DFT results

| Formula | Symmetry | Functional | E_f [eV/atom] |
|---|---|---|---|
| Mo2CuRh | No. 139 | HSE | 0.15 |